Calculated properties

- B solute atom at the Σ9 (221) symmetric tilt grain boundary about the [11̄0] axis in body-centred cubic W, lowest-energy interstitial site, one solute atom per 0.90 nm²: r2SCAN (remark: this method missed its lab check) energy change on moving the solute from an interstitial site in bulk W to the segregation site -3.42 eV